crystal & symmetry & functional & result \\
\hline
Tl3CaNi2F9 & P-3m1 & r2SCAN+U & ab-plane hole mass 2.8 m_e; c-axis hole effective mass 4.4 m_e \\
orthorhombic Ca2Al3O8H3 & No. 64 & r2SCAN & linear pressure coefficient of Eg 46.4 meV/GPa; calculated V(dE_g/dV) -4.33 eV; calculated volume deformation potential of the minimum direct band gap -4.62 eV; inverse volume compressibility 93.3 GPa \\
CaAg2 & Imma & r2SCAN & worst-axis ρ0λ 20.5 ×10⁻¹⁶ Ω m² \\
orthorhombic Am3AsSe2 & No. 71 & r2SCAN+rVV10 & Js 1.46 T; P(EF) 100 % \\
hexagonal CuEr3GeS7 & No. 173 & r2SCAN & modulus of the germanium nuclear quadrupole coupling e²Qq/h 7.20 MHz; maximum germanium nuclear quadrupole resonance (NQR) frequency 1.20 MHz \\
BaRhIn5 & P4/mmm & r2SCAN & 5p-projected electron count per Ba site in the occupied bands 5.9; Ba 5p-band center vs. EF (occupied states) -13.16 eV; 4d-projected electron count per Rh site in the occupied bands 8.5; Rh 4d-band center vs. EF (occupied states) -2.15 eV; 5s-projected electron count per In site in the occupied bands 1.3; In 5s-band center vs. EF (occupied states) -5.13 eV \\
orthorhombic Co6MgAs3P & No. 38 & r2SCAN & formation energy per atom -0.26 eV atom⁻¹ \\
orthorhombic sulphuryl chloride (SO2Cl2) & No. 43 & r2SCAN+rVV10 & energy offset between the first and second valence bands 0.00 eV \\
K2Hg2IrO6 & C2/m & r2SCAN & size of the spin moment per iridium atom with spin-orbit interaction included 0.91 Bohr magnetons \\
tetragonal Al4CoFe2 & No. 139 & r2SCAN & formation energy per atom -0.21 eV atom⁻¹ \\
monoclinic SrK2P2O7 & No. 14 & r2SCAN & energy above hull (E_hull) 0.0 meV atom⁻¹; cohesive energy of the solid 5.24 eV atom⁻¹; volumetric mass density 3.05 g/cm3 \\
ZrMn4P2 & P42/mnm & r2SCAN & largest local spin moment inside an integration sphere 2.45 Bohr magnetons; average spin splitting within 1 eV below the valence band maximum 0.077 eV; mean spin-splitting energy over the first 1 eV of the unoccupied bands 0.065 eV; maximum current spin polarization 11 %; energy difference E_non-AM − EAM between the most stable non-altermagnetic and altermagnetic orders 9.0 meV per magnetic atom \\